1. BaAgIn6 (space group P4/mmm): WC ΔEf -0.28 eV/atom
2. lead orthogermanate (space group No. 139): BEEF-vdW ΔEf -1.31 eV/atom
3. NiZnCl6 (space group R-3): optB88-vdW ΔEf -0.89 eV/atom
4. Sc3Ti5N8 (space group No. 166): N12 (remark: doubtful: it includes the strain energy of another functional's geometry) ΔEf -1.68 eV/atom
5. CdSiO3 (space group Pmma): SOGGA (remark: doubtful: it includes the strain energy of another functional's geometry) ΔEf -1.97 eV/atom; vs measured: CdSiO3 (phase not stated): formation enthalpy = -271.06 kcal/mol (298 K)
6. Ba2UP2O10 (space group C2/m): MACE-MPA-0 (machine-learned potential) ΔEf -3.05 eV/atom
7. In2Ga2SeTe3 (space group No. 160): SevenNet-l3i5 (machine-learned potential) ΔEf -0.29 eV/atom
8. Sr2LuAsO6 (space group No. 12): DFT-r2SCAN ΔEf -2.90 eV/atom
9. MoCoSi4 (space group No. 166): MACE-MPA-0 (machine-learned potential) ΔEf -0.25 eV/atom
10. TlNaZn3O4 (space group No. 8): DFT-PBEsol ΔEf -1.28 eV/atom
11. CaPbF6 (space group R-3): DFT-r2SCAN ΔEf -2.83 eV/atom
12. SnGe12Si3 (space group No. 6): vdW-DF-cx (remark: doubtful: it includes the strain energy of another functional's geometry) ΔEf 0.04 eV/atom
13. CuGaN2Se6 (space group P-31c): r²SCAN+D3(BJ) ΔEf 0.26 eV/atom
14. SnPt2Se6 (space group No. 12): rev-vdW-DF2 ΔEf -0.38 eV/atom
15. HfVN2 (space group No. 59): DFT-r2SCAN (remark: not the ground state; doubtful) ΔEf -1.56 eV/atom
16. MnTiBr6 (space group R-3): DFT-r2SCAN ΔEf -1.38 eV/atom